{"compound": "beta-Ga2O3", "space_group": "C2/m", "system": "Zr on Ga's site next to a vacancy of O, on the Ga site with 6 O neighbours at a mean 2.00 Å and the O site with 3 Ga neighbours at a mean 1.87 Å, net spin 0 μB at charge +1 and 1 μB at charge 0", "method": "DFT (r2SCAN)", "remark": "the pair isn't bound at some charges; one charge would lose its carrier to a band; the host also self-traps holes; such energies were too low in their lab check", "vertical emission energy if radiative (hole capture at charge 0) [eV]": 1.98}